PBEsol run on Rb2HfCl4Br2 (space group I4/mmm, #139) finished: formation energy from the elements = -1.96 eV/atom
PBEsol run on Au2GeS3 (space group Cc) finished: formation energy from the elements = -0.08 eV/atom
r2SCAN+D3(BJ) run on TiTaSnSe6 (space group P3m1) finished: lowest q = 0 optical phonon frequency ν_opt (minus sign if imaginary) = 19.40 cm^-1
PET-MAD-S 1.6 (machine-learned potential) run on Y2Zr2PbSb (space group Imma, #74) finished: volume = 26.4 A^3/atom